First-principles data

thermal ALD of NbSi2 on Si-terminated NbSi2(10-12) from NbH3Cp2, then SiH4, doses: 10 Pa for 2 s then 100 Pa for 10 s, with 5 s purges / a mean-field microkinetic model on optB88-vdW//rev-vdW-DF2 (worse than guessing on published processes) (remark: this model missed its lab check; the model has no sink for the precursor's carbon, so any that stays limits growth; saturation is unsure, as dense layers rebuild the surface; no growth of NbSi2, with solid SiC favoured; that may be false, as this functional puts deposition too far uphill) / net Nb gain per ALD cycle at a substrate temperature of 400 °C 0.00 atoms/nm² / net Si gain per ALD cycle at a substrate temperature of 400 °C 0.00 atoms/nm²